At the rev-vdW-DF2 level, conversion of the ring species cyclo[CH(O)CH2CH2CHCHCH2CH2CH]* to cyclo[CCH(O)CH2CH2CHCHCH2CH2]* with release of H* onto Ir(111) (remark: not checked against measurements) shows a reaction energy (each species adsorbed separately) of -0.53 eV.